rev-vdW-DF2 run on C2H2 adsorbate on Co(0001) finished: d(C_ads–Co_surf), shortest = 1.99 angstrom, C–H bond length in the adsorbate = 1.10 angstrom, d(C–C) in the adsorbate = 1.40 angstrom